According to r2SCAN, Y3Ti3Rh9Si2 [P-62m] has an energy of formation of -0.95 eV per atom.
At the r2SCAN+rVV10 level, Li2Tl3NpSe6 [C2/m] shows a states at Fermi level with spin-orbit coupling of 0.35 per eV per atom.
According to r2SCAN, TiTa4Nb [P-3m1] has a sizes of spin moments (with spin-orbit coupling, Ti) of 0.50 μB and a net spin moment (with spin-orbit coupling) of 0.67 μB per formula unit.
According to HSE06, Na3YPu2S6 [C2/m] has a calculated least direct gap of 2.43 eV.
According to r2SCAN, Ag2CdGeS4 [I-42m] has an electrons per atom (filled shells, Ag 4d) of 9.8, a band centre from the valence band top (filled shells, Ag 4d) of -3.05 eV, an electrons per atom (filled shells, Cd 4d) of 10, a band centre from the valence band top (filled shells, Cd 4d) of -8.39 eV, an electrons per atom (filled shells, Ge 4s) of 1.2 and a band centre from the valence band top (filled shells, Ge 4s) of -10.57 eV.
At the r2SCAN+rVV10 level, In2GaBi [P2_1/m] shows a colour CIELAB (L*) of 92, a colour CIELAB (a*) of 0.00, a colour CIELAB (b*) of 1 and a colour CIELAB (C*) of 1.
According to r2SCAN, ScNb2Ru3 [P4/mmm] has a log moment slope with log volume of 10.9 and a hydrostatic bulk modulus of 207 GPa.
At the r2SCAN shifted to the HSE06 gap level, NaNdP2S6 [P-1] (remark: 4f levels left out) shows an onset of direct absorption at 1 per μm of 3.72 eV, a calculated onset above band gap of 0.14 eV, an onset of direct absorption at 10 per μm of 4.18 eV, a direct absorption at 589 nm of 0.00 per μm and an efficiency of an ideal solar cell 0.5 μm thick by direct absorption of 0.5 %.